Calculated properties

1. ullmannite-type BiIrSe: Boltzmann equation in r²SCAN+rVV10 share of the lattice thermal conductivity that is tunnelling between modes at 300 K by the Boltzmann equation in r2SCAN 0.49 %, ratio of the best direction's lattice thermal conductivity to the worst's at 300 K by the Boltzmann equation in r2SCAN 1.00, lattice thermal conductivity in its worst direction at 300 K by the Boltzmann equation in r2SCAN 13.93 W/(m K), mean width of the phonons, as a share of their frequency, at 300 K by the Boltzmann equation in r2SCAN 0.29 %, mean lattice thermal conductivity at 300 K by the Boltzmann equation in r2SCAN 13.93 W/(m K)
2. Rb₃AlO₃ [C2/m, monoclinic]: Boltzmann equation in r²SCAN share of the lattice thermal conductivity that is tunnelling between modes at 300 K by the Boltzmann equation in r2SCAN 25.00 %, ratio of the lattice thermal conductivity in r2SCAN at 300 K in the best direction to that in the worst 1.69, lattice thermal conductivity in r2SCAN at 300 K in the worst direction 0.82 W/(m K), mean width of the phonons, as a share of their frequency, in r2SCAN at 300 K 6.0 %, mean lattice thermal conductivity at 300 K by the Boltzmann equation in r2SCAN 1.04 W/(m K)
3. GaAlN2 [P3m1]: Boltzmann equation in r²SCAN share of the lattice thermal conductivity that is tunnelling between modes at 300 K by the Boltzmann equation in r2SCAN 0.03 %, ratio of the best direction's lattice thermal conductivity to the worst's at 300 K by the Boltzmann equation in r2SCAN 1.60, lattice thermal conductivity in its worst direction at 300 K by the Boltzmann equation in r2SCAN 133.14 W/(m K), mean width of the phonons, as a share of their frequency, at 300 K by the Boltzmann equation in r2SCAN 0.31 %, mean lattice thermal conductivity at 300 K by the Boltzmann equation in r2SCAN 186.55 W/(m K), mean lattice thermal conductivity in r2SCAN at 300 K in grains of 20 nm 19.6 W/(m K)
4. Zn₃Ta₂O₈ [C2/c, monoclinic]: Boltzmann equation in r²SCAN share of the lattice thermal conductivity that is tunnelling between modes at 300 K by the Boltzmann equation in r2SCAN 6.99 %, ratio of the best direction's lattice thermal conductivity to the worst's at 300 K by the Boltzmann equation in r2SCAN 1.29, lattice thermal conductivity in its worst direction at 300 K by the Boltzmann equation in r2SCAN 4.99 W/(m K), mean width of the phonons, as a share of their frequency, at 300 K by the Boltzmann equation in r2SCAN 2.10 %, mean lattice thermal conductivity at 300 K by the Boltzmann equation in r2SCAN 5.60 W/(m K), mean lattice thermal conductivity in r2SCAN at 300 K in grains of 20 nm 1.87 W/(m K)
5. wolframite-type ScTaO₄: Boltzmann equation in r²SCAN share of the lattice thermal conductivity that is tunnelling between modes at 300 K by the Boltzmann equation in r2SCAN 4.09 %, ratio of the best direction's lattice thermal conductivity to the worst's at 300 K by the Boltzmann equation in r2SCAN 1.76, lattice thermal conductivity in its worst direction at 300 K by the Boltzmann equation in r2SCAN 6.74 W/(m K), mean width of the phonons, as a share of their frequency, at 300 K by the Boltzmann equation in r2SCAN 1.58 %, mean lattice thermal conductivity at 300 K by the Boltzmann equation in r2SCAN 9.45 W/(m K)
6. wurtzite MgTe: Boltzmann equation in r²SCAN share of the lattice thermal conductivity that is tunnelling between modes at 300 K by the Boltzmann equation in r2SCAN 0.00 %, ratio of the best direction's lattice thermal conductivity to the worst's at 300 K by the Boltzmann equation in r2SCAN 1.21, lattice thermal conductivity in r2SCAN at 300 K in the worst direction 15.1 W/(m K), mean width of the phonons, as a share of their frequency, at 300 K by the Boltzmann equation in r2SCAN 0.90 %, mean lattice thermal conductivity at 300 K by the Boltzmann equation in r2SCAN 16.13 W/(m K)
7. Li₂GeO₃ [C2/c, monoclinic]: Boltzmann equation in r²SCAN share of the lattice thermal conductivity that is tunnelling between modes at 300 K by the Boltzmann equation in r2SCAN 12.63 %, ratio of the best direction's lattice thermal conductivity to the worst's at 300 K by the Boltzmann equation in r2SCAN 1.68, lattice thermal conductivity in its worst direction at 300 K by the Boltzmann equation in r2SCAN 4.38 W/(m K), mean width of the phonons, as a share of their frequency, at 300 K by the Boltzmann equation in r2SCAN 3.11 %, mean lattice thermal conductivity in r2SCAN at 300 K 6.29 W/(m K)
8. BeAl₂SiN₄ [I4̄2m, tetragonal]: Boltzmann equation in r²SCAN+rVV10 share of the lattice thermal conductivity that is tunnelling between modes at 300 K by the Boltzmann equation in r2SCAN 0.21 %, ratio of the best direction's lattice thermal conductivity to the worst's at 300 K by the Boltzmann equation in r2SCAN 1.18, lattice thermal conductivity in its worst direction at 300 K by the Boltzmann equation in r2SCAN 109.30 W/(m K), mean width of the phonons, as a share of their frequency, at 300 K by the Boltzmann equation in r2SCAN 0.24 %, mean lattice thermal conductivity at 300 K by the Boltzmann equation in r2SCAN 115.68 W/(m K)
9. half-Heusler YPtSb: Boltzmann equation in r²SCAN share of the lattice thermal conductivity that is tunnelling between modes at 300 K by the Boltzmann equation in r2SCAN 1.14 %, ratio of the best direction's lattice thermal conductivity to the worst's at 300 K by the Boltzmann equation in r2SCAN 1.00, lattice thermal conductivity in its worst direction at 300 K by the Boltzmann equation in r2SCAN 4.18 W/(m K), mean width of the phonons, as a share of their frequency, at 300 K by the Boltzmann equation in r2SCAN 1.27 %, mean lattice thermal conductivity in r2SCAN at 300 K 4.2 W/(m K)
10. MgGeP₂ [I4̄2d, tetragonal]: Boltzmann equation in r²SCAN share of the lattice thermal conductivity that is tunnelling between modes at 300 K by the Boltzmann equation in r2SCAN 0.93 %, ratio of the best direction's lattice thermal conductivity to the worst's at 300 K by the Boltzmann equation in r2SCAN 1.15, lattice thermal conductivity in its worst direction at 300 K by the Boltzmann equation in r2SCAN 22.57 W/(m K), mean width of the phonons, as a share of their frequency, at 300 K by the Boltzmann equation in r2SCAN 0.67 %, mean lattice thermal conductivity in r2SCAN at 300 K 23.66 W/(m K)
11. Y3TaO7 [C2221]: Boltzmann equation in r²SCAN share of the lattice thermal conductivity that is tunnelling between modes at 300 K by the Boltzmann equation in r2SCAN 26.95 %, ratio of the best direction's lattice thermal conductivity to the worst's at 300 K by the Boltzmann equation in r2SCAN 1.49, lattice thermal conductivity in its worst direction at 300 K by the Boltzmann equation in r2SCAN 2.12 W/(m K), mean width of the phonons, as a share of their frequency, at 300 K by the Boltzmann equation in r2SCAN 4.24 %, mean lattice thermal conductivity in r2SCAN at 300 K 2.48 W/(m K)
12. Mg2Sn2As3P [C2]: Boltzmann equation in r²SCAN share of the lattice thermal conductivity that is tunnelling between modes at 300 K by the Boltzmann equation in r2SCAN 0.48 %, ratio of the best direction's lattice thermal conductivity to the worst's at 300 K by the Boltzmann equation in r2SCAN 1.19, lattice thermal conductivity in its worst direction at 300 K by the Boltzmann equation in r2SCAN 11.93 W/(m K), mean width of the phonons, as a share of their frequency, at 300 K by the Boltzmann equation in r2SCAN 0.82 %, mean lattice thermal conductivity in r2SCAN at 300 K 12.8 W/(m K)
13. Zn3In2Te6 [R3]: Boltzmann equation in r²SCAN+rVV10 share of the lattice thermal conductivity that is tunnelling between modes at 300 K by the Boltzmann equation in r2SCAN 2.06 %, ratio of the best direction's lattice thermal conductivity to the worst's at 300 K by the Boltzmann equation in r2SCAN 1.07, lattice thermal conductivity in its worst direction at 300 K by the Boltzmann equation in r2SCAN 3.19 W/(m K), mean width of the phonons, as a share of their frequency, at 300 K by the Boltzmann equation in r2SCAN 1.53 %, mean lattice thermal conductivity at 300 K by the Boltzmann equation in r2SCAN 3.32 W/(m K)
14. foordite (SnNb₂O₆): Boltzmann equation in r²SCAN share of the lattice thermal conductivity that is tunnelling between modes at 300 K by the Boltzmann equation in r2SCAN 23.63 %, mean width of the phonons, as a share of their frequency, at 300 K by the Boltzmann equation in r2SCAN 4.24 %, mean lattice thermal conductivity at 300 K by the Boltzmann equation in r2SCAN 2.48 W/(m K)
15. RbAlF₄ [Pmmn, orthorhombic]: Boltzmann equation in r²SCAN share of the lattice thermal conductivity that is tunnelling between modes at 300 K by the Boltzmann equation in r2SCAN 19.09 %, ratio of the lattice thermal conductivity in r2SCAN at 300 K in the best direction to that in the worst 3.8, lattice thermal conductivity in r2SCAN at 300 K in the worst direction 1.05 W/(m K), mean width of the phonons, as a share of their frequency, in r2SCAN at 300 K 3.9 %, mean lattice thermal conductivity at 300 K by the Boltzmann equation in r2SCAN 2.99 W/(m K)
16. Ca3Al2As4 [C2/c]: Boltzmann equation in r²SCAN share of the lattice thermal conductivity that is tunnelling between modes at 300 K by the Boltzmann equation in r2SCAN 12.13 %, ratio of the best direction's lattice thermal conductivity to the worst's at 300 K by the Boltzmann equation in r2SCAN 1.46, lattice thermal conductivity in its worst direction at 300 K by the Boltzmann equation in r2SCAN 1.59 W/(m K), mean width of the phonons, as a share of their frequency, at 300 K by the Boltzmann equation in r2SCAN 1.81 %, mean lattice thermal conductivity in r2SCAN at 300 K 2.06 W/(m K)
17. ZnSiAs₂ [P4̄m2, tetragonal]: Boltzmann equation in r²SCAN+rVV10 share of the lattice thermal conductivity that is tunnelling between modes at 300 K by the Boltzmann equation in r2SCAN 0.16 %, ratio of the best direction's lattice thermal conductivity to the worst's at 300 K by the Boltzmann equation in r2SCAN 1.39, lattice thermal conductivity in its worst direction at 300 K by the Boltzmann equation in r2SCAN 23.48 W/(m K), mean width of the phonons, as a share of their frequency, at 300 K by the Boltzmann equation in r2SCAN 0.50 %, mean lattice thermal conductivity at 300 K by the Boltzmann equation in r2SCAN 29.60 W/(m K) [measured: ZnSiAs2 (I-42d): thermal conductivity 14 W/(m K) (298 K)]
18. n = 2 Ruddlesden–Popper Sr₃Ti₂O₇: Boltzmann equation in r²SCAN share of the lattice thermal conductivity that is tunnelling between modes at 300 K by the Boltzmann equation in r2SCAN 17.42 %, ratio of the best direction's lattice thermal conductivity to the worst's at 300 K by the Boltzmann equation in r2SCAN 1.95, lattice thermal conductivity in its worst direction at 300 K by the Boltzmann equation in r2SCAN 2.91 W/(m K), mean width of the phonons, as a share of their frequency, at 300 K by the Boltzmann equation in r2SCAN 4.16 %, mean lattice thermal conductivity in r2SCAN at 300 K 4.76 W/(m K)
19. Rb₃AuSn₄ [Pmmn, orthorhombic]: Boltzmann equation in r²SCAN+rVV10 share of the lattice thermal conductivity that is tunnelling between modes at 300 K by the Boltzmann equation in r2SCAN 12.74 %, ratio of the best direction's lattice thermal conductivity to the worst's at 300 K by the Boltzmann equation in r2SCAN 2.54, lattice thermal conductivity in its worst direction at 300 K by the Boltzmann equation in r2SCAN 0.34 W/(m K), mean width of the phonons, as a share of their frequency, in r2SCAN with dispersion forces at 300 K 4.9 %, mean lattice thermal conductivity at 300 K by the Boltzmann equation in r2SCAN 0.53 W/(m K)
20. Ba₂Ta₂O₇ [Cmcm, orthorhombic]: Boltzmann equation in r²SCAN share of the lattice thermal conductivity that is tunnelling between modes at 300 K by the Boltzmann equation in r2SCAN 14.36 %, mean width of the phonons, as a share of their frequency, at 300 K by the Boltzmann equation in r2SCAN 2.87 %, mean lattice thermal conductivity in r2SCAN at 300 K 3.47 W/(m K)
21. Sr₃Ta₂O₈ [C2/c, monoclinic]: Boltzmann equation in r²SCAN share of the lattice thermal conductivity that is tunnelling between modes at 300 K by the Boltzmann equation in r2SCAN 10.12 %, ratio of the lattice thermal conductivity in r2SCAN at 300 K in the best direction to that in the worst 1.25, lattice thermal conductivity in r2SCAN at 300 K in the worst direction 3.58 W/(m K), mean width of the phonons, as a share of their frequency, in r2SCAN at 300 K 2.5 %, mean lattice thermal conductivity at 300 K by the Boltzmann equation in r2SCAN 3.99 W/(m K)
22. BaLaGaO4 [P212121]: Boltzmann equation in r²SCAN share of the lattice thermal conductivity that is tunnelling between modes at 300 K by the Boltzmann equation in r2SCAN 21.41 %, ratio of the best direction's lattice thermal conductivity to the worst's at 300 K by the Boltzmann equation in r2SCAN 1.05, lattice thermal conductivity in its worst direction at 300 K by the Boltzmann equation in r2SCAN 1.98 W/(m K), mean width of the phonons, as a share of their frequency, in r2SCAN at 300 K 3.2 %, mean lattice thermal conductivity at 300 K by the Boltzmann equation in r2SCAN 2.04 W/(m K)
23. Ca₅Ga₂As₆ [Pbam, orthorhombic]: Boltzmann equation in r²SCAN share of the lattice thermal conductivity that is tunnelling between modes at 300 K by the Boltzmann equation in r2SCAN 10.12 %, ratio of the best direction's lattice thermal conductivity to the worst's at 300 K by the Boltzmann equation in r2SCAN 1.95, lattice thermal conductivity in its worst direction at 300 K by the Boltzmann equation in r2SCAN 1.96 W/(m K), mean width of the phonons, as a share of their frequency, in r2SCAN at 300 K 1.5 %, mean lattice thermal conductivity at 300 K by the Boltzmann equation in r2SCAN 2.62 W/(m K)
24. SiAsSe [P1̄, triclinic]: Boltzmann equation in r²SCAN+rVV10 share of the lattice thermal conductivity that is tunnelling between modes at 300 K by the Boltzmann equation in r2SCAN 1.01 %, ratio of the best direction's lattice thermal conductivity to the worst's at 300 K by the Boltzmann equation in r2SCAN 12.63, lattice thermal conductivity in its worst direction at 300 K by the Boltzmann equation in r2SCAN 1.05 W/(m K), mean width of the phonons, as a share of their frequency, at 300 K by the Boltzmann equation in r2SCAN 1.05 %, mean lattice thermal conductivity in r2SCAN with dispersion forces at 300 K 6.48 W/(m K)
25. AgAlSiTe4 [I-4]: Boltzmann equation in r²SCAN+rVV10 share of the lattice thermal conductivity that is tunnelling between modes at 300 K by the Boltzmann equation in r2SCAN 1.91 %, ratio of the best direction's lattice thermal conductivity to the worst's at 300 K by the Boltzmann equation in r2SCAN 1.01, lattice thermal conductivity in its worst direction at 300 K by the Boltzmann equation in r2SCAN 2.50 W/(m K), mean width of the phonons, as a share of their frequency, at 300 K by the Boltzmann equation in r2SCAN 1.32 %, mean lattice thermal conductivity in r2SCAN with dispersion forces at 300 K 2.5 W/(m K)
26. ZnGaAsS [R3m, rhombohedral]: Boltzmann equation in r²SCAN share of the lattice thermal conductivity that is tunnelling between modes at 300 K by the Boltzmann equation in r2SCAN 0.54 %, ratio of the best direction's lattice thermal conductivity to the worst's at 300 K by the Boltzmann equation in r2SCAN 1.02, lattice thermal conductivity in its worst direction at 300 K by the Boltzmann equation in r2SCAN 19.94 W/(m K), mean width of the phonons, as a share of their frequency, at 300 K by the Boltzmann equation in r2SCAN 1.42 %, mean lattice thermal conductivity at 300 K by the Boltzmann equation in r2SCAN 20.26 W/(m K)
27. InAsTe3 [P21/m]: Boltzmann equation in r²SCAN+rVV10 share of the lattice thermal conductivity that is tunnelling between modes at 300 K by the Boltzmann equation in r2SCAN 17.62 %, mean width of the phonons, as a share of their frequency, in r2SCAN with dispersion forces at 300 K 5.0 %
28. Li₂HfWO₆ [R3, rhombohedral]: Boltzmann equation in r²SCAN share of the lattice thermal conductivity that is tunnelling between modes at 300 K by the Boltzmann equation in r2SCAN 8.41 %, ratio of the best direction's lattice thermal conductivity to the worst's at 300 K by the Boltzmann equation in r2SCAN 1.28, lattice thermal conductivity in its worst direction at 300 K by the Boltzmann equation in r2SCAN 4.53 W/(m K), mean width of the phonons, as a share of their frequency, at 300 K by the Boltzmann equation in r2SCAN 2.99 %, mean lattice thermal conductivity at 300 K by the Boltzmann equation in r2SCAN 4.95 W/(m K), mean lattice thermal conductivity in r2SCAN at 300 K in grains of 20 nm 2.61 W/(m K)
29. BaSi2O5 [Pnma]: Boltzmann equation in r²SCAN share of the lattice thermal conductivity that is tunnelling between modes at 300 K by the Boltzmann equation in r2SCAN 13.52 %, ratio of the best direction's lattice thermal conductivity to the worst's at 300 K by the Boltzmann equation in r2SCAN 1.92, lattice thermal conductivity in its worst direction at 300 K by the Boltzmann equation in r2SCAN 1.54 W/(m K), mean width of the phonons, as a share of their frequency, at 300 K by the Boltzmann equation in r2SCAN 2.79 %, mean lattice thermal conductivity in r2SCAN at 300 K 2.43 W/(m K)
30. NaGe2VO6 [C2/c]: Boltzmann equation in r²SCAN share of the lattice thermal conductivity that is tunnelling between modes at 300 K by the Boltzmann equation in r2SCAN 11.00 %, mean width of the phonons, as a share of their frequency, at 300 K by the Boltzmann equation in r2SCAN 2.20 %
31. YAuO₂ [P6₃/mmc, hexagonal]: Boltzmann equation in r²SCAN share of the lattice thermal conductivity that is tunnelling between modes at 300 K by the Boltzmann equation in r2SCAN 1.68 %, ratio of the best direction's lattice thermal conductivity to the worst's at 300 K by the Boltzmann equation in r2SCAN 1.01, lattice thermal conductivity in its worst direction at 300 K by the Boltzmann equation in r2SCAN 8.93 W/(m K), mean width of the phonons, as a share of their frequency, at 300 K by the Boltzmann equation in r2SCAN 2.72 %, mean lattice thermal conductivity in r2SCAN at 300 K 9 W/(m K)
32. chalcopyrite ZnGeP₂ [I4̄2d, tetragonal]: Boltzmann equation in r²SCAN share of the lattice thermal conductivity that is tunnelling between modes at 300 K by the Boltzmann equation in r2SCAN 0.50 %, ratio of the best direction's lattice thermal conductivity to the worst's at 300 K by the Boltzmann equation in r2SCAN 1.00, lattice thermal conductivity in its worst direction at 300 K by the Boltzmann equation in r2SCAN 41.52 W/(m K), mean width of the phonons, as a share of their frequency, at 300 K by the Boltzmann equation in r2SCAN 0.71 %, mean lattice thermal conductivity in r2SCAN at 300 K 41.6 W/(m K) [measured: thermal conductivity 0.35 W/(cm K) (chalcopyrite, single crystal)]